First-principles data

Co3Ga3O8 in R-3m was studied in r²SCAN, where its bulk modulus equals 202 GPa.